Within DFT (r2SCAN), R3m-structured InGaZnO4 with 4.9×10²⁰ Ta atoms per cubic centimeter in place of 4% of its In atoms (layer-ordered structure (Ga and Zn on separate layers), neutral dopants in a periodic supercell, pristine r2SCAN lattice constants, 3m site symmetry) (remark: not checked against measurements) is found to have a mean bond distance between the tantalum atom and its first neighbours of 2.017 Å, a min. NN distance of Ta of 1.986 Å, a maximum Ta–ligand bond length of 2.047 Å, an off-site displacement of the tantalum atom of 0.08 Å and an average bond length of the replaced host atom before doping of 2.188 Å.